Calculated properties

With DFT-PBEsol, we obtain for a (110) surface slab of AgBr (thickness ≈ 14 Å, Rb substituted for the outermost Ag) a theoretical lowest direct bandgap of 1.032 eV.
Calculations on Al3As2Sb (space group P63mc) with DFT-PBEsol yield a K_0 of 64 GPa.
Calculations on the (10-10) surface of TaV2 (space group P63/mmc) (4.4 Å film) with BEEF-vdW yield a DOS near E_F (about ±0.2 eV) of 1.664 states/eV per atom.
Calculations on a neutral Hf vacancy (next to 3 Co, 1 Ni and 6 Si) in Hf3Co2NiSi3 (space group P3m1) (36-atom cell) with DFT-r2SCAN yield a DOS near E_F (about ±0.4 eV) of 0.521 states/eV per atom, a DOS spin polarization near E_F of 0.44 %, a M_tot per cell of 3.648 Bohr magnetons and a largest local magnetic moment (spin contribution) of 1.248 Bohr magnetons.
With MACE-MPA-0 (machine-learned potential), we obtain for Mg2RhCoSb2 (space group Ibam) an E_f of -0.39 eV/atom.
With DFT-PBEsol, we obtain for ScCuSnSe2Te (space group Cmcm) an E_f of -0.78 eV/atom.
With HSE12, we obtain for a neutral Sn vacancy in a sheet of Sn2PtS6 (27-atom cell) a theoretical maximum gap around the Fermi energy of 2.210 eV and a theoretical ε(lowest unoccupied) − ε(highest occupied) of 2.210 eV.
With PET-MAD-S 1.6 (machine-learned potential), we obtain for AuCuSn2 (space group R-3) a K_0 of 82 GPa.
Calculations on a 2D sheet of TiSn3S7Se (space group Pm) (thickness of 2 layers) with rev-vdW-DF2 (remark: doubtful) yield a CBM depth below vacuum of 6.16 eV.
With DFT-PBEsol, we obtain for ScAuZnAl (space group F-43m) a DOS near E_F (about ±0.2 eV) of 0.295 states/eV per atom, a mean Fermi velocity ⟨v_F⟩ of 8.070 10⁵ m/s, a Hill-averaged shear modulus G_H of 35.28 GPa, an isotropic Young's modulus in the Voigt–Reuss–Hill (VRH) scheme of 95.86 GPa, an elastic stiffness coefficient c11 of 134.8 GPa and an elastic stiffness coefficient c12 of 102.2 GPa.
With BEEF-vdW, we obtain for AuSn3Sb (space group P21/c) a DOS near E_F (about ±0.4 eV) of 0.414 states/eV per atom.
Calculations on GdScO3 (010) (space group P21/m) (t_film = 7.7 Å) with DFT-r2SCAN yield an ionisation energy of 4.98 eV.